First-principles data

| crystal | space group | method | mean bond length at the Nb site for 4-fold coordination [Å] |
|---|---|---|---|
| ScNbO4 | C2/c | DFT (r2SCAN) | 1.890 |
| monoclinic Sr2Nb2O7 | C2/m, monoclinic | hybrid DFT (HSE06) | 1.862 |
| monoclinic Ca2Nb2O7 | C2/m, monoclinic | DFT (r2SCAN) | 1.873 |
| La2TaNb3Ir4 | C222 | DFT (r2SCAN) | 2.585 |